bare Ru(0001), surface Ru atom (bonded to 9 Ru, and to Ga of the adsorbate; level with the adsorbate-free surface's top heavy atom; one of 3 alike) beside reacted GaMe3 (split into CH3Ga (on Ru) and 2 × CH3 (on Ru)), coverage 0.99 per nm² / r2SCAN+rVV10 (remark: other products may be lower) / Ru-Ru bond length (min) 2.58 Å / largest bond length d(Ru–Ru) 2.75 Å / r(Ru_surf–Ga_ads) 2.52 Å